{"formula": "amorphous oxide with a metal composition of In:Ga:Zn = 1:3:2", "case": "O atom (bonded to 2 Ga and 1 Zn; 3.38 Å from the defect) at an O vacancy holding two H (charge 0; as two H on metals; the missing O was bonded to 2 Ga and 2 Zn; nearest metals Zn at 1.9 Å, Ga at 2.0 Å, Ga at 2.1 Å, Zn at 2.4 Å and Zn at 3.4 Å)", "xc": "HSE06 on r²SCAN geometries", "remark": "such values missed their lab check; a learned potential made the glass", "quadrupole coupling C_Q of ¹⁷O [MHz]": 4.13}
{"formula": "Ag at the Σ7 (321)[-111] symmetric tilt grain boundary in bcc Mo", "case": "substituting for Mo, 5.38 solute atoms per nm²", "xc": "LAK + Landauer transport", "remark": "the same calculation in r2SCAN missed its lab check on pure metals' clean boundaries; the solute changed the boundary's structure; may not be converged", "specific resistance added to the clean boundary's [fΩ m²]": 0.273, "specific resistance [fΩ m²]": 1.08, "mean electron reflection probability [%]": 55.2, "Landauer conductance per area [×10¹⁵ S/m²]": 0.5134}
{"formula": "Ge(001)-(2×1)-H surface", "case": "reaction AsH3(g) + H* → AsH2* + H2(g) (exchange with a surface group; the two bonds swap partners) at a surface Ge atom, A = 2.56 nm² per surface cell", "xc": "transition-state theory on ωB97M-V//r²SCAN+rVV10", "remark": "not checked against measurements", "log10 of the rate of crossing the barrier in s⁻¹ (from the gas at 1 Torr, per free site, 300 °C)": -15.6, "log10 of the rate of crossing the barrier in s⁻¹ (from the gas at 1 Torr, per free site, 400 °C)": -12.8, "log10 of the rate of crossing the barrier in s⁻¹ (from the gas at 1 Torr, per free site, 500 °C)": -10.7, "log10 of the rate constant of crossing the barrier in s⁻¹ (from the adsorbed state, 300 °C)": -8.0, "log10 of the rate constant of crossing the barrier in s⁻¹ (from the adsorbed state, 400 °C)": -5.0, "log10 of the rate constant of crossing the barrier in s⁻¹ (from the adsorbed state, 500 °C)": -2.7}
{"formula": "hydroxylated h-La2O3(0001) (10.0 OH nm⁻²)", "case": "band of the O-H stretch of OH bonded to three La (7 modes per cell), in-plane cell area of 1.2 nm²", "xc": "PBEsol", "remark": "such values missed their lab check in r2SCAN+rVV10; one of several forms of this termination", "harmonic wavenumber (intensity-weighted mean) [cm-1]": 3691}
{"formula": "clean α-Al2O3(1-102) surface", "case": "etch step CH3F(g) → CH3 (on 1 O) + F (on 1 Al) (CH3F breaking its C-F bond), simulation cell of 1.22 nm²", "xc": "transition-state theory on HSE06-D3(BJ)//r²SCAN+rVV10", "remark": "not checked against measurements", "log10 of the rate of crossing the barrier in s⁻¹ (from the gas at 1 Torr, per free site, 250 °C)": -8.9, "log10 of the rate of crossing the barrier in s⁻¹ (from the gas at 1 Torr, per free site, 600 °C)": -4.5, "log10 of the rate constant of crossing the barrier in s⁻¹ (from the adsorbed state, 25 °C)": -18.6, "log10 of the rate constant of crossing the barrier in s⁻¹ (from the adsorbed state, 250 °C)": -5.3, "log10 of the rate constant of crossing the barrier in s⁻¹ (from the adsorbed state, 600 °C)": 1.8}
{"formula": "reaction Rh(CH2CHCH2)(CO)2* → Rh(CO)2* + CH2CHCH2* on Si-terminated MnP-type RhSi(011) (axes b < a < c) precovered with 20.2 Rh per nm²", "case": "in-plane cell area 1.58 nm²", "xc": "harmonic transition-state theory on RPBE//rev-vdW-DF2", "remark": "the surface itself rearranges; may be too fast, as any rise to the separated fragments isn't counted", "log10 of the reaction probability per collision from the gas (300 °C)": 0.0}
{"formula": "elementary step SiH3N(CH3)2* → SiH2N(CH3)2* + H* on CoSi(100) (Co/Si termination) precovered with 1.9 cyclopentadienyl (Cp) per nm²", "case": "in-plane cell area 1.56 nm²", "xc": "rev-vdW-DF2", "remark": "this method missed its lab check on clean surfaces' barriers; the clean surface's cell may differ in width", "energy of the transition state less that on the clean surface, both relative to the gas [eV]": 0.14}
{"formula": "iridium dioxide (IrO2)", "sg": "No. 136", "case": "interstitial P (P_i) diffusion", "xc": "r²SCAN", "remark": "not checked against measurements; reaching this path from the most stable site may cost more", "migration barrier for diffusion in three dimensions (without zero-point energy) [eV]": 2.94, "migration barrier for diffusion in three dimensions (with zero-point energy) [eV]": 2.90}
{"formula": "(10-10) surface of GaN, capped with one OH per top-layer Ga and one H per top-layer N, in which 2.0 OH per nm² have been replaced by Cl", "case": "reaction OH(surface) + 1/2 Cl2(g) → Cl(surface) + 1/2 O2(g) + 1/2 H2(g), surface area of 0.99 nm² per cell", "xc": "HSE06//r²SCAN+rVV10", "remark": "not checked against measurements", "mean reaction energy (from zero up to this coverage) [eV]": 1.11}
{"formula": "acidic hydrolysis of Si(OH)2F-OH at the Si-O bond by H3O⁺ in aqueous solution", "case": "extra explicit waters: 3, etchant: 1 M, mechanism: associative", "xc": "LC-ωPBE-D3(BJ)/SMD//B3LYP-D4", "remark": "this method missed its lab check; probably too high, as the hydronium must stay beside the bond", "Gibbs energy barrier at 25 °C (largest rise from the reactants or any minimum reached first) [kJ/mol]": 68.4, "log10 of the Eyring rate per bond in s⁻¹ (25 °C, 1 mol/L of etchant)": 0.8}
{"formula": "AlN (wurtzite), Zn content 25% and Sn content 25% of cation sites", "case": "stress-free, single Al24Zn12Sn12N48 special quasirandom structure, lowest-barrier path found without constraints for polarization reversal in 48 formula units", "xc": "HSE06 on r²SCAN+rVV10 geometries", "remark": "not checked against measurements", "switching barrier [meV per formula unit]": 84.7}
{"formula": "4H-silicon carbide", "sg": "No. 186", "case": "F interstitial complexed with Ge at the Si position, 4H polytype, -1 charge state, Si site with 4 C neighbors at 1.88–1.89 Å", "xc": "r²SCAN", "remark": "such values missed their lab check", "initial-state C 1s binding-energy shift from the perfect crystal (one atom 3.0 Å from the defect's centre) [eV]": -0.18, "initial-state Si 2p binding-energy shift from the perfect crystal (one atom 3.1 Å from the defect's centre, the lower in value of 2 sorts there) [eV]": -0.52, "initial-state Si 2p binding-energy shift from the perfect crystal (one atom 3.1 Å from the defect's centre, the higher in value of 2 sorts there) [eV]": -0.19, "initial-state C 1s binding-energy shift from the perfect crystal (mean over 2 atoms 3.3 Å from the defect's centre) [eV]": -0.81, "initial-state Si 2p binding-energy shift from the perfect crystal (mean over 2 atoms 3.4 Å from the defect's centre) [eV]": -0.58, "initial-state Si 2p binding-energy shift from the perfect crystal (one atom 4.0 Å from the defect's centre) [eV]": -0.31}